Computed values

According to r²SCAN+U, calcium copper platinum oxide (CaCuPt2O6) (Immm) has a heat of formation of -1.31 eV per atom.